Calculated properties

We ran MS2 on spinel silver(I) molybdate (remark: doubtful: it includes the strain energy of another functional's geometry) and found that its ΔHf is -1.15 eV/atom. In experiments on it, the formation enthalpy is -200.5 kcal/mol (298 K). We ran rVV10 on ScMo2Al2In2 (Imm2) (remark: doubtful: it includes the strain energy of another functional's geometry) and found that its ΔHf is -0.04 eV/atom.